Computed values

According to r2SCAN, Sc$_3$AsS (space group Pnma) has an unsigned quadrupole coupling constant (QCC) of S of 4.36 MHz and a highest ν$_{NQR}$(S) of 2.18 MHz.